Computed values

Within HSE06 on r2SCAN geometries, a Zn atom (bonded to 4 O; 3.88 Å from the defect) at interstitial H (charge -1; as a hydroxyl; nearest metals Zn at 2.5 Å, In at 2.7 Å, Ga at 2.8 Å, In at 2.8 Å and In at 3.0 Å) in amorphous indium gallium zinc oxide with an atomic ratio of In:Ga:Zn = 1:3:2 (remark: such values missed their lab check; a learned potential made the glass; metals trap two of the electrons, and in HSE06 such forms are almost never as stable as charge +1; includes a lasting rearrangement of the glass) is found to have a zinc-67 quadrupolar coupling C_Q of 17.5 MHz.

A Zn atom (bonded to 4 O; 3.48 Å from the defect) at an O vacancy (charge +2; the missing O was bonded to 2 Ga and 2 Zn; nearest metals Zn at 1.6 Å, Zn at 2.1 Å, Ga at 2.4 Å, Ga at 2.9 Å and Zn at 3.1 Å) in amorphous GaZnO_x (Ga/Zn = 1/2) was studied in HSE06 on r2SCAN geometries (remark: such values missed their lab check; a learned potential made the glass; includes a lasting rearrangement of the glass), where its zinc-67 quadrupolar coupling C_Q equals 28.9 MHz.

A Zn atom (bonded to 4 O; 2.70 Å from the defect) at an O vacancy holding one H (charge -1; as H on metal; the missing O was bonded to 1 In, 2 Ga and 1 Zn; nearest metals Ga at 1.3 Å, In at 1.7 Å, Zn at 2.7 Å, Ga at 3.1 Å and Zn at 3.3 Å) in amorphous indium gallium zinc oxide with an atomic ratio of In:Ga:Zn = 2:1:3 was studied in HSE06 on r2SCAN geometries (remark: such values missed their lab check; a learned potential made the glass; metals trap two of the electrons, and in HSE06 such forms are almost never as stable as charge +1), where its zinc-67 quadrupolar coupling C_Q equals 30.3 MHz.

A Zn atom (bonded to 4 O; to 5 O without the defect; 2.53 Å from the defect) at an O vacancy holding two H (charge +2; as one H on metal and a hydroxyl; the missing O was bonded to 1 In, 1 Ga and 1 Zn; nearest metals In at 2.0 Å, Ga at 2.0 Å, Zn at 2.5 Å, Zn at 2.9 Å and Ga at 2.9 Å) in a-InGaZnO4 (cooling rate 3 K/ps) was studied in HSE06 on r2SCAN geometries (remark: such values missed their lab check; a learned potential made the glass), where its zinc-67 quadrupolar coupling C_Q equals 17.3 MHz.

A Zn atom (bonded to 4 O at 1.91 to 2.09 Å) in amorphous indium gallium zinc oxide with an atomic ratio of In:Ga:Zn = 2:2:1 (quenched structure 6, no defects) was studied in HSE06 on r2SCAN geometries (remark: such values missed their lab check; a learned potential made the glass; the sign means little, as η is near 1), where its zinc-67 quadrupolar coupling C_Q equals 20.3 MHz.

Within r2SCAN meta-GGA, a Zn atom (bonded to 4 O; 2.28 Å from the defect) at interstitial H (charge -1; as H on metal; nearest metals Zn at 1.7 Å, Zn at 1.9 Å, Zn at 2.3 Å, Zn at 2.6 Å and Zn at 3.1 Å) in amorphous InZnO_x (In/Zn = 1/5) (remark: such values missed their lab check; a learned potential made the glass; usually not the lowest form at this charge) is found to have a zinc-67 quadrupolar coupling C_Q of 12.3 MHz and an EFG asymmetry parameter η of 0.30.

A Zn atom (bonded to 4 O; 3.46 Å from the defect) at an O vacancy (charge 0; the missing O was bonded to 2 In, 1 Ga and 1 Zn; nearest metals In at 1.7 Å, Zn at 1.9 Å, In at 2.5 Å, Ga at 2.6 Å and Zn at 3.5 Å) in amorphous In-Ga-Zn oxide (In:Ga:Zn = 4:2:3) was studied in r2SCAN meta-GGA (remark: such values missed their lab check; a learned potential made the glass; it may ionize in a larger cell), where its zinc-67 quadrupolar coupling C_Q equals 33.4 MHz and its EFG asymmetry parameter η equals 0.71.

A Zn atom (bonded to 5 O; to 4 O without the defect; 2.62 Å from the defect) at an O vacancy holding two H (charge +2; as one H on metal and a hydroxyl; the missing O was bonded to 2 Ga and 1 Zn; nearest metals Ga at 1.7 Å, Ga at 2.1 Å, Zn at 2.2 Å, Zn at 3.3 Å and Zn at 3.5 Å) in amorphous GaZnO_x (Ga/Zn = 1/1) was studied in r2SCAN meta-GGA (remark: such values missed their lab check; a learned potential made the glass), where its zinc-67 quadrupolar coupling C_Q equals -38.2 MHz and its EFG asymmetry parameter η equals 0.34.

A Zn atom (bonded to 5 O at 1.95 to 2.12 Å) in amorphous indium gallium zinc oxide with an atomic ratio of In:Ga:Zn = 3:1:2 (quenched structure 4, no defects) was studied in LAK on r2SCAN geometries (remark: such values missed their lab check; a learned potential made the glass), where its zinc-67 quadrupolar coupling C_Q equals -19.4 MHz.

A Zn atom (bonded to 4 O; 3.23 Å from the defect) at interstitial H (charge +1; as a hydroxyl; nearest metals Ga at 2.5 Å, Zn at 2.5 Å, Zn at 2.6 Å, Zn at 2.7 Å and In at 2.8 Å) in amorphous indium gallium zinc oxide with an atomic ratio of In:Ga:Zn = 1:1:4 was studied in r2SCAN meta-GGA (remark: such values missed their lab check; a learned potential made the glass), where its zinc-67 quadrupolar coupling C_Q equals -20.9 MHz and its EFG asymmetry parameter η equals 0.73.

A Zn atom (bonded to 5 O at 1.93 to 2.41 Å) in amorphous In-Ga-Zn oxide (In:Ga:Zn = 5:1:6) (defect-free, quenched sample 4) was studied in LAK on r2SCAN geometries (remark: such values missed their lab check; a learned potential made the glass), where its zinc-67 quadrupolar coupling C_Q equals -18.4 MHz.

A Zn atom (with a share of the trapped electrons; neighbours O at 2.01, 2.05 and 2.05 Å; nearest metal Zn at 2.45 Å; 4.82 Å from the defect) at interstitial H (charge -1; as a hydroxyl; nearest metals Zn at 2.3 Å, Zn at 2.5 Å, Zn at 2.6 Å, In at 2.7 Å and Zn at 3.0 Å) in amorphous InZnO_x (In/Zn = 1/3) was studied in HSE06 on r2SCAN geometries (remark: such values missed their lab check; a learned potential made the glass; it may ionize in a larger cell; metals trap two of the electrons, and in HSE06 such forms are almost never as stable as charge +1), where its zinc-67 quadrupolar coupling C_Q equals -11.7 MHz and its EFG asymmetry parameter η equals 0.36.

Within HSE06 on r2SCAN geometries, a Zn atom (bonded to 5 O; 3.83 Å from the defect) at interstitial H (charge -1; as a hydroxyl; nearest metals In at 2.5 Å, Zn at 2.7 Å, In at 2.7 Å, In at 2.8 Å and In at 3.1 Å) in amorphous indium gallium zinc oxide with an atomic ratio of In:Ga:Zn = 3:1:1 (remark: such values missed their lab check; a learned potential made the glass; it may ionize in a larger cell; metals trap two of the electrons, and in HSE06 such forms are almost never as stable as charge +1; includes a lasting rearrangement of the glass) is found to have a zinc-67 quadrupolar coupling C_Q of 28.6 MHz.

A Zn atom (bonded to 4 O; 3.33 Å from the defect) at interstitial H (charge -1; as a hydroxyl; nearest metals In at 2.6 Å, In at 2.6 Å, Zn at 2.7 Å, Zn at 2.8 Å and Zn at 3.0 Å) in amorphous indium gallium zinc oxide with an atomic ratio of In:Ga:Zn = 2:1:2 was studied in HSE06 on r2SCAN geometries (remark: such values missed their lab check; a learned potential made the glass; it may ionize in a larger cell; metals trap two of the electrons, and in HSE06 such forms are almost never as stable as charge +1; includes a lasting rearrangement of the glass), where its zinc-67 quadrupolar coupling C_Q equals 27.6 MHz.

A Zn atom (bonded to 4 O; 3.53 Å from the defect) at an O vacancy holding one H (charge +1; as H on metal; the missing O was bonded to 1 Ga and 2 Zn; nearest metals Ga at 1.9 Å, Zn at 2.0 Å, Zn at 2.3 Å, In at 3.0 Å and Ga at 3.4 Å) in amorphous indium gallium zinc oxide with an atomic ratio of In:Ga:Zn = 5:1:3 was studied in LAK on r2SCAN geometries (remark: such values missed their lab check; a learned potential made the glass), where its zinc-67 quadrupolar coupling C_Q equals 41.0 MHz.

A Zn atom (bonded to 4 O; 3.95 Å from the defect) at an O vacancy (charge +2; the missing O was bonded to 3 In and 1 Zn; nearest metals In at 2.1 Å, In at 2.2 Å, Zn at 2.4 Å, In at 2.8 Å and Zn at 3.5 Å) in amorphous indium gallium zinc oxide with an atomic ratio of In:Ga:Zn = 1:1:2 was studied in LAK on r2SCAN geometries (remark: such values missed their lab check; a learned potential made the glass; includes a lasting rearrangement of the glass), where its zinc-67 quadrupolar coupling C_Q equals 19.2 MHz.

Within r2SCAN meta-GGA, a Zn atom (bonded to 5 O at 1.99 to 2.25 Å) in amorphous indium gallium zinc oxide with an atomic ratio of In:Ga:Zn = 1:3:6 (quenched structure 2, no defects) (remark: such values missed their lab check; a learned potential made the glass) is found to have a zinc-67 quadrupolar coupling C_Q of 13.6 MHz and an EFG asymmetry parameter η of 0.20.

Within r2SCAN meta-GGA, a Zn atom (bonded to 4 O; 3.37 Å from the defect) at interstitial H (charge +1; as a hydroxyl; nearest metals Zn at 2.4 Å, In at 2.7 Å, In at 2.7 Å, Zn at 2.8 Å and In at 2.9 Å) in amorphous InZnO_x (In/Zn = 2/1) (remark: such values missed their lab check; a learned potential made the glass; includes a lasting rearrangement of the glass; the sign means little, as η is near 1) is found to have a zinc-67 quadrupolar coupling C_Q of 20.6 MHz and an EFG asymmetry parameter η of 0.94.

Within LAK on r2SCAN geometries, a Zn atom (bonded to 4 O; 3.29 Å from the defect) at interstitial H (charge -1; as a hydroxyl; nearest metals In at 2.3 Å, In at 2.7 Å, Zn at 2.8 Å, In at 2.8 Å and Zn at 3.0 Å) in amorphous InZnO_x (In/Zn = 1/1) (remark: such values missed their lab check; a learned potential made the glass; it may ionize in a larger cell; metals trap two of the electrons, and in HSE06 such forms are almost never as stable as charge +1; includes a lasting rearrangement of the glass) is found to have a zinc-67 quadrupolar coupling C_Q of 16.6 MHz.

Within LAK on r2SCAN geometries, a Zn atom (bonded to 4 O; 2.37 Å from the defect) at an O vacancy (charge +2; the missing O was bonded to 1 Ga and 3 Zn; nearest metals Zn at 2.2 Å, Zn at 2.4 Å, Ga at 2.7 Å, Zn at 2.9 Å and In at 3.5 Å) in amorphous In-Ga-Zn oxide (In:Ga:Zn = 1:2:1) (remark: such values missed their lab check; a learned potential made the glass) is found to have a zinc-67 quadrupolar coupling C_Q of 46.9 MHz.